Simulation summary

Gd3Al5O12 garnet / DFT (r2SCAN) / cell volume per atom 11.1 A^3/atom